First-principles data

orthorhombic VB₄O₇ [Cmcm, #63] by r²SCAN+U → net magnetization 0.0 Bohr magnetons per atom